BaGeSi5N8 (space group Pmn21) was studied in HSE06, where its magnetization M equals 0.00 μ_B/atom.
Cd2Sr4As2Se3 (space group P63/mmc) was studied in r2SCAN+rVV10, where its magnetization M equals 0.00 μ_B/atom.
Within r2SCAN+rVV10, BiK3S4 (space group I-43m) is found to have a magnetization M of 0.00 μ_B/atom.
Bi5MoNa5Rb12Cl (space group Amm2) was studied in r2SCAN+rVV10 (remark: the magnetic order is undecided), where its magnetization M equals 0.21 μ_B/atom.
Within r2SCAN, P-WCu2S4 is found to have a magnetization M of 0.00 μ_B/atom.
Sn4Ag4MnLi3 (space group P-43m) was studied in r2SCAN, where its magnetization M equals 0.33 μ_B/atom.
NiWP8 (space group P-31c) was studied in r2SCAN, where its magnetization M equals 0.00 μ_B/atom.
Al3CuO6 (space group R-3) was studied in r2SCAN+U (remark: the magnetic order is undecided), where its magnetization M equals 0.20 μ_B/atom.
Hg2Zn3Sn5P10 (space group Fdd2) was studied in r2SCAN+rVV10, where its magnetization M equals 0.00 μ_B/atom.
Within PBEsol, AlGa2Cu6 (space group P-62m) is found to have a magnetization M of 0.00 μ_B/atom.
MgVO2 (space group R-3m) was studied in r2SCAN+U, where its magnetization M equals 0.00 μ_B/atom.
Cs6Sb2Se7 (space group P21/m) was studied in HSE06+D3, where its magnetization M equals 0.00 μ_B/atom.